Calculated properties

Crystal; Symmetry; Case; Method; Remark; Computed bandgap [eV]; lab value
PdFe; Pm-3m, #221; lattice parameters set to CoFe values; MS2; -; 0.0; -
Sb₂O₅ (antimony pentoxide); P2₁/c, #14; -; r²SCAN; doubtful; 1.0; Sb2O5 (phase not stated): band gap 3.0 eV (anodic passive film on the metal)
η-MgZn₂; -; -; GGA-PBEsol; -; 0.0; band gap 0 eV (metallic, no gap)
PbGe2; P-6m2; on the lattice of SnGe2; AM05; -; 0.0; -